| Crystal | Case | Theory | Remark | Initial-state O 1s binding-energy shift caused by the defect (one atom 3.5 Å from the defect's centre, the higher in value of 2 sorts there) [eV] | Initial-state Hf 4f binding-energy shift caused by the defect (one atom 3.5 Å from the defect's centre) [eV] | Initial-state Zr 3d binding-energy shift caused by the defect (one atom 3.6 Å from the defect's centre) [eV] |
|---|---|---|---|---|---|---|
| orthorhombic Hf0.5Zr0.5O2 between TiN(111) electrodes with 5.6 more O per nm² | Al on Zr's site (3.1 Å into the orthorhombic Hf0.5Zr0.5O2 from the electrode's outer plane that the polarization points away from; nearest its centre are Al at 0.0 Å, O at 1.8 Å and O at 1.8 Å) in a stack | PBEsol on r²SCAN geometries | atoms' shifts narrowly missed their lab check; one small model of the interface; the oxide has a head-to-head domain wall | -0.01 | 0.00 | 0.01 |